Formula & Symmetry & Theory & Sc 3d electron count per atom (filled states) & Centroid of the occupied Sc 3d PDOS (E$_{F}$ = 0) [eV] & Ga 4s electron count per atom (filled states) & Centroid of the occupied Ga 4s PDOS (E$_{F}$ = 0) [eV] & Ga 4p electron count per atom (filled states) & Centroid of the occupied Ga 4p PDOS (E$_{F}$ = 0) [eV] \\
\hline
Sc4MgGa5 & P4/mmm & DFT-r2SCAN & 1.9 & -2.05 & 1.3 & -6.69 & 2.5 & -2.86 \\